Computed values

When Zr$_{3}$Ti$_{2}$Si$_{3}$ (P6$_{3}$/mcm) is calculated with GGA-PBE, the near-Fermi-level density of states (DOS, window half-width ≈ 0.4 eV) is 0.590 states/eV per atom. When Cd replacing Al in RuCuAl$_{4}$ (I422) (25% Cd doping) is calculated with GGA-PBEsol (remark: doubtful: the cells may differ in a second way, such as a distortion that only some of them made, so their differences needn't come from the stated change), the near-Fermi-level density of states (DOS, window half-width ≈ 0.4 eV) is 0.430 states/eV per atom. We ran LDA on Zn replacing Al in ordered InGa$_{0.5}$Al$_{0.5}$O$_{3}$ (R3) (sublattice concentration 1/4) and found that its total spin magnetic moment of the cell is 1 μB and its max. atomic spin moment m$_{s}$ is 0.096 μB. When In replacing Ga in alpha-Ga$_{2}$O$_{3}$ (R$\bar{3}$c) (sublattice concentration 1/16) is calculated with GGA-PBEsol, the calculated largest E$_{g}$ near the Fermi energy is 2.152 eV and the calculated ε(lowest unoccupied) − ε(highest occupied) is 2.152 eV. In experiments on undoped Ga2O3 (α, corundum, R-3c), the band gap is 5.1 eV. When Ti$_{2}$HfCN$_{2}$ (I4/mmm) is calculated with PW91, the near-Fermi-level density of states (DOS, window half-width ≈ 0.4 eV) is 0.373 states/eV per atom. We ran LDA on the Sn$_{2}$CGe (11$\bar{2}$0) surface (R3m) (t$_{film}$ = 5.8 Å) and found that its conduction band minimum below the vacuum level is 4.4 eV. When P substituting for C in a sheet of C (1 in 54) is calculated with LDA (remark: doubtful), the electron work function is 4.6 eV. When the (11-20) surface of ZnSiN2 (R-3m) (8.5 Å film) is calculated with LDA, the ionization potential (IP) is 5.5 eV. When hexagonal C2 Ga1 V1 (P6₃mc, #186) is calculated with HSE, the calculated minimum direct energy gap is 1.673 eV. When a (1 0 1) slab of argutite (GeO$_{2}$) (t$_{film}$ = 7.3 Å) is calculated with HSE06@PBE, the ionization potential (IP) is 8.7 eV. When the Sn (0001) surface (P6$_{3}$/mmc) (H-passivated thin film, t = 7.7 Å) is calculated with GGA-PBE, the film thickness t between the outermost non-hydrogen atom centers is 4.652 angstrom and the d$_{min}$ (non-H atoms only) is 2.852 angstrom. We ran GGA-PBE on In4AlP3As2 (R3m) (remark: doubtful: it includes the strain energy of another functional's geometry) and found that its ΔH$_{f}$ is -0.3 eV atom⁻¹.